First-principles data

Zn2AsBr in R3m by PBE+rVV10L => ΔEf -0.39 eV atom⁻¹
Ba2SnTiO6 in P4/mmm, -1% biaxial strain in the (001) plane by DFT-PBE => theoretical electronic band gap 1.74 eV
Hf2Ti6CN3 in C2/m, -4.5% strain applied along the [100] axis by DFT-PBEsol => atomic volume 12.8 Å³/atom
AlInN2 in R3m, +2% biaxial strain in the (0001) plane by HSE06@PBE => theoretical electronic band gap 1.89 eV [experiment: Al0.5In0.5N (alloy, wurtzite, P63mc): optical gap 2.56 eV (film, sputtered on sapphire, degenerate n-type 10^20-10^21 cm-3, Burstein-Moss shifted)]
TiTa5Ru6 in P2/m, (010) in-plane biaxial strain of -3% by SCAN => DOS near EF (about ±0.4 eV) 0.544 states/eV per atom
Mo3ReS4Se4 in P3m1, at a pressure of 4 GPa by PBE+D3(BJ) => lattice constant a 3.157 Å, c lattice constant 23.91 Å, theoretical density 7.387 g/cm³, avg. NN distance rNN 2.437 Å
BaSrNI in R3m by SevenNet-l3i5 (machine-learned potential) => C44 15.33 GPa, Hill-averaged Poisson ratio 0.297, aggregate compressional wave velocity VP 3.420 km/s, speed of sound (shear waves, polycrystal) 1.836 km/s, θD^el 195.8 K
In3Ga3S2Se4 in Cm, -1% strain applied along the [100] axis by r²SCAN+D3(BJ) => lattice constant a 16.50 Å, length of lattice vector b 3.817 Å, c lattice constant 12.00 Å, theoretical density 4.980 g/cm³, avg. NN distance rNN 2.472 Å, minimum distance from Se to its nearest neighbors 2.432 Å
α-bismuth ferrite, (0001) in-plane biaxial strain of -3% by DFT-PBE (remark: not the ground state; doubtful) => strain energy per atom 16.06 meV atom⁻¹
La4O3Te3 in P2/m by DFT-PBEsol => theoretical electronic band gap 0.00 eV
CSi5 in P3m1 by DFT (LDA) => DOS near EF (about ±0.2 eV) 0.138 states/eV per atom
Ce2GaSb4As in I4mm, (001) in-plane biaxial strain of -2.4% by PET-OMat-S (machine-learned potential) => atomic volume 24.4 Å³/atom
LiNbSe3 in C2/m by DFT (r2SCAN) => lattice constant a 6.432 Å, length of lattice vector b 11.23 Å, c lattice constant 6.624 Å, theoretical density 4.934 g/cm³, avg. NN distance rNN 2.597 Å, ∠(a, c) of the conventional cell 108.7 degrees
LiHfZr2 in Pmm2, at a pressure of 6 GPa by TPSS => DOS near EF (about ±0.2 eV) 1.101 states/eV per atom
Mo3ReS8 in Pmm2, -1.5% biaxial strain in the (010) plane by GFN1-xTB (tight binding) (remark: doubtful: it relaxed to a cell whose proportions differ from the given one's by over 8%) => DOS near EF (about ±0.4 eV) 0.228 states/eV per atom, strain energy per atom 4.612 meV atom⁻¹, direction-averaged in-plane stress σip (positive for tension) -2.762 GPa
MgZnO2 in P-4m2, (110) in-plane biaxial strain of -0.8% by WC => directionally averaged hole effective mass (harmonic mean) 0.767 m_e
RbCuTiN2 in P-4m2 by DFT-PBEsol => directionally averaged hole effective mass (harmonic mean) 1.391 m_e
ScAl5N6 in P3m1 by DFT-PBEsol => frequency of the lowest Γ-point optical mode (negative values denote imaginary frequencies) 86.47 cm⁻¹, orientationally averaged electronic relative permittivity εr,∞ 5.088, mean long-wavelength refractive index 2.256, birefringence n∥ − n⊥ relative to the optic axis 0.004
HfTiVN3 in P3m1, (10-10) in-plane biaxial strain of +1.6% by DFT (r2SCAN) (remark: doubtful) => strain energy per atom 8.369 meV atom⁻¹
In5Sc3N8 in P222 by SevenNet-l3i5 (machine-learned potential) => modulus of rigidity (Hill average) 43.79 GPa, modulus of elasticity (Hill average) 117.8 GPa, energy relative to the Cmm2 ordering -5.578 meV atom⁻¹
iron monosilicide (FeSi) in Fm-3m by DFT (LDA) (remark: not the ground state) => DOS near EF (about ±0.2 eV) 0.779 states/eV per atom, Fermi-surface average of vF 2.129 10⁵ m/s, maximum local spin moment 0.000 Bohr magnetons
YHfFe4 in F-43m, on the lattice of ScHfFe4 by DFT-PBEsol => avg. NN distance rNN 2.556 Å, average Y-site bond length (16 nearest neighbors) 2.875 Å
VWN2 in R-3m by DFT-PBE (remark: doubtful) => DOS near EF (about ±0.2 eV) 0.807 states/eV per atom, Fermi-surface average of vF 4.335 10⁵ m/s
rutile magnesium fluoride in P42/mnm by hybrid DFT (HSE06) => theoretical electronic band gap 9.09 eV [experiment: band gap 12.0 eV]
potassium trisulfide (K2S3) in Cmc21 by HSE06@PBE => theoretical minimum direct band gap 2.373 eV
titanium nitride (TiN), (110) in-plane biaxial strain of +2% by DFT-PBE => DOS near EF (about ±0.2 eV) 0.445 states/eV per atom, Fermi-surface average of vF 6.712 10⁵ m/s, strain energy per atom 12.94 meV atom⁻¹, direction-averaged in-plane stress σip (positive for tension) 10.70 GPa
α-sodium aluminum hydride, (001) in-plane biaxial strain of -3% by PBE+D3 => strain energy per atom 3.849 meV atom⁻¹, direction-averaged in-plane stress σip (positive for tension) -1.672 GPa
Co6Zn5Al2 in P63/mmc by DFT-PBE => theoretical band gap on the k-point mesh, which may exceed the true gap (0 if below 0.1 eV) 0.00 eV
InAl3O6 in R3, (0001) in-plane biaxial strain of +2% by DFT-PBEsol => strain energy per atom 10.91 meV atom⁻¹, direction-averaged in-plane stress σip (positive for tension) 9.319 GPa
HfTiGe2O8 in I-4 by MACE-MPA-0+D3(BJ) (machine-learned potential) => ΔEf -2.64 eV atom⁻¹
Pb3S2Se in P-3m1, +1.5% uniaxial strain along [0001] by PBEsol0 => theoretical minimum direct band gap 1.288 eV
Mo3ReS6Se2 in P3m1, +3% [1-100]/[11-20] shear strain by r²SCAN+D3(BJ) => DOS near EF (about ±0.4 eV) 0.236 states/eV per atom, strain energy per atom 3.794 meV atom⁻¹, shearing stress (τ) 2.213 GPa